Calculated properties

Rh6Ir2Cu in No. 12 was studied in r²SCAN, where its electrons per atom (filled shells, Rh 4d) equals 8.2, its band centre from the Fermi level (filled shells, Rh 4d) equals -3.17 eV, its electrons per atom (filled shells, Ir 5d) equals 7.8, its band centre from the Fermi level (filled shells, Ir 5d) equals -3.61 eV, its electrons per atom (filled shells, Cu 3d) equals 9.7 and its band centre from the Fermi level (filled shells, Cu 3d) equals -2.89 eV. LaScZn2Al2 in No. 164 was studied in r²SCAN, where its electrons per atom (filled shells, Zn 3d) equals 9.9, its band centre from the Fermi level (filled shells, Zn 3d) equals -7.41 eV, its electrons per atom (filled shells, Al 3p) equals 2.9 and its band centre from the Fermi level (filled shells, Al 3p) equals -2.18 eV. La2AgAl in No. 123 was studied in r²SCAN, where its electrons per atom (filled shells, Al 3p) equals 1.9 and its band centre from the Fermi level (filled shells, Al 3p) equals -1.38 eV. C10H11N3O3 in No. 2 was studied in r²SCAN+rVV10, where its electrons per atom (filled shells, N 2p) equals 2.9 and its band centre from the valence band top (filled shells, N 2p) equals -5.05 eV. Ba2Mg5In3 in Ibam was studied in r²SCAN, where its electrons per atom (filled shells, Ba 5p) equals 6.0, its band centre from the Fermi level (filled shells, Ba 5p) equals -13.81 eV, its electrons per atom (filled shells, In 5s) equals 1.6, its band centre from the Fermi level (filled shells, In 5s) equals -5.29 eV, its electrons per atom (filled shells, In 5p) equals 3.5 and its band centre from the Fermi level (filled shells, In 5p) equals -1.40 eV. La2TiPd4Sb3 in No. 115 was studied in r²SCAN, where its electrons per atom (filled shells, Pd 4d) equals 9.3, its band centre from the Fermi level (filled shells, Pd 4d) equals -3.64 eV, its electrons per atom (filled shells, Sb 5s) equals 1.5, its band centre from the Fermi level (filled shells, Sb 5s) equals -10.22 eV, its electrons per atom (filled shells, Sb 5p) equals 3.6 and its band centre from the Fermi level (filled shells, Sb 5p) equals -3.55 eV. Within r²SCAN, YRh3In2 in No. 164 is found to have an electrons per atom (filled shells, In 5p) of 2.0 and a band centre from the Fermi level (filled shells, In 5p) of -3.59 eV. Y6PdSe3S2 in No. 12 was studied in r²SCAN, where its electrons per atom (filled shells, Y 4d) equals 2.1, its electrons per atom (filled shells, Pd 4d) equals 9.2, its band centre from the Fermi level (filled shells, Pd 4d) equals -3.75 eV, its electrons per atom (filled shells, Se 4p) equals 4.6, its band centre from the Fermi level (filled shells, Se 4p) equals -4.90 eV and its electrons per atom (filled shells, S 3p) equals 4.6. Within r²SCAN, YBO3 in P-1 is found to have an electrons per atom (filled shells, Y 4d) of 1.1, a band centre from the valence band top (filled shells, Y 4d) of -3.05 eV, an electrons per atom (filled shells, B 2p) of 1.0, a band centre from the valence band top (filled shells, B 2p) of -4.27 eV, an electrons per atom (filled shells, O 2p) of 4.9 and a band centre from the valence band top (filled shells, O 2p) of -2.55 eV. Within r²SCAN, Zr5W in No. 8 is found to have an electrons per atom (filled shells, Zr 4d) of 3.1, a band centre from the Fermi level (filled shells, Zr 4d) of -1.45 eV, an electrons per atom (filled shells, W 5d) of 5.1 and a band centre from the Fermi level (filled shells, W 5d) of -1.57 eV. Within r²SCAN, Sr2Au4InSn3 in No. 115 is found to have an electrons per atom (filled shells, Au 5d) of 9.7, a band centre from the Fermi level (filled shells, Au 5d) of -4.97 eV, an electrons per atom (filled shells, In 5s) of 1.4, a band centre from the Fermi level (filled shells, In 5s) of -5.54 eV, an electrons per atom (filled shells, In 5p) of 2.4 and a band centre from the Fermi level (filled shells, In 5p) of -3.11 eV. Ba8SnGe2 in No. 12 was studied in r²SCAN, where its electrons per atom (filled shells, Ge 4s) equals 1.8, its band centre from the Fermi level (filled shells, Ge 4s) equals -7.70 eV, its electrons per atom (filled shells, Ge 4p) equals 4.3 and its band centre from the Fermi level (filled shells, Ge 4p) equals -1.53 eV. Within r²SCAN, LaNiRhSnAs in No. 129 is found to have an electrons per atom (filled shells, As 4s) of 1.6, a band centre from the Fermi level (filled shells, As 4s) of -11.45 eV, an electrons per atom (filled shells, As 4p) of 3.6 and a band centre from the Fermi level (filled shells, As 4p) of -3.85 eV. Within r²SCAN+U, GdCrTeO6 in No. 163 is found to have an electrons per atom (filled shells, Gd 5d) of 1.0, a band centre from the valence band top (filled shells, Gd 5d) of -3.77 eV, an electrons per atom (filled shells, Gd 4f) of 7.1, a band centre from the valence band top (filled shells, Gd 4f) of -3.28 eV, an electrons per atom (filled shells, Cr 3d) of 4.1 and a band centre from the valence band top (filled shells, Cr 3d) of -1.90 eV. Fe3O(TeO3)3Cl in No. 14 was studied in r²SCAN+U, where its electrons per atom (filled shells, Fe 3d) equals 5.6, its band centre from the valence band top (filled shells, Fe 3d) equals -5.88 eV, its electrons per atom (filled shells, Te 5s) equals 1.4, its band centre from the valence band top (filled shells, Te 5s) equals -8.14 eV, its electrons per atom (filled shells, Te 5p) equals 1.9 and its band centre from the valence band top (filled shells, Te 5p) equals -4.32 eV. Within r²SCAN, VNiSb in No. 129 is found to have an electrons per atom (filled shells, Sb 5p) of 3.6 and a band centre from the Fermi level (filled shells, Sb 5p) of -3.98 eV. Within r²SCAN+rVV10, PdZrTe3 in No. 11 is found to have an electrons per atom (filled shells, Pd 4d) of 9.3, a band centre from the Fermi level (filled shells, Pd 4d) of -3.20 eV, an electrons per atom (filled shells, Zr 4d) of 3.0, a band centre from the Fermi level (filled shells, Zr 4d) of -2.32 eV, an electrons per atom (filled shells, Te 5s) of 1.8 and a band centre from the Fermi level (filled shells, Te 5s) of -11.17 eV. Sr2LaGaO in No. 123 was studied in r²SCAN+rVV10, where its electrons per atom (filled shells, La 5d) equals 2.1, its band centre from the Fermi level (filled shells, La 5d) equals -1.87 eV, its electrons per atom (filled shells, La 4f) equals 0.2, its band centre from the Fermi level (filled shells, La 4f) equals -2.37 eV, its electrons per atom (filled shells, Ga 4s) equals 1.4 and its band centre from the Fermi level (filled shells, Ga 4s) equals -5.39 eV. HgIn2IBr in No. 12 was studied in r²SCAN+rVV10, where its electrons per atom (filled shells, Hg 5d) equals 10, its band centre from the valence band top (filled shells, Hg 5d) equals -7.00 eV, its electrons per atom (filled shells, In 5s) equals 1.7, its band centre from the valence band top (filled shells, In 5s) equals -4.18 eV, its electrons per atom (filled shells, In 5p) equals 1.3 and its electrons per atom (filled shells, I 5p) equals 5.2. Sr3PdAg2 in Pnma was studied in r²SCAN, where its electrons per atom (filled shells, Pd 4d) equals 9.7, its band centre from the Fermi level (filled shells, Pd 4d) equals -2.63 eV, its electrons per atom (filled shells, Ag 4d) equals 9.9 and its band centre from the Fermi level (filled shells, Ag 4d) equals -4.93 eV. Within r²SCAN, TlNO3-II in P31 is found to have an electrons per atom (filled shells, Tl 6s) of 1.9, a band centre from the valence band top (filled shells, Tl 6s) of -2.52 eV, an electrons per atom (filled shells, Tl 6p) of 0.5, a band centre from the valence band top (filled shells, Tl 6p) of -4.45 eV, an electrons per atom (filled shells, N 2p) of 1.8 and a band centre from the valence band top (filled shells, N 2p) of -7.67 eV. Bi2ZnF12 in P-1 was studied in r²SCAN+rVV10, where its electrons per atom (filled shells, Bi 6s) equals 0.9, its band centre from the valence band top (filled shells, Bi 6s) equals -7.95 eV, its electrons per atom (filled shells, Bi 6p) equals 0.8, its band centre from the valence band top (filled shells, Bi 6p) equals -3.31 eV, its electrons per atom (filled shells, Zn 3d) equals 9.9 and its band centre from the valence band top (filled shells, Zn 3d) equals -2.34 eV. Within r²SCAN, La6TeO12 in No. 148 is found to have an electrons per atom (filled shells, La 5d) of 1.1, a band centre from the valence band top (filled shells, La 5d) of -1.78 eV, an electrons per atom (filled shells, La 4f) of 0.2, a band centre from the valence band top (filled shells, La 4f) of -0.85 eV, an electrons per atom (filled shells, Te 5s) of 0.8 and a band centre from the valence band top (filled shells, Te 5s) of -8.68 eV. Within r²SCAN+rVV10, BaGeSe3 in No. 12 is found to have an electrons per atom (filled shells, Ba 5p) of 6.0, a band centre from the valence band top (filled shells, Ba 5p) of -12.70 eV, an electrons per atom (filled shells, Ge 4s) of 1.3, a band centre from the valence band top (filled shells, Ge 4s) of -9.56 eV, an electrons per atom (filled shells, Ge 4p) of 2.3 and an electrons per atom (filled shells, Se 4p) of 4.8.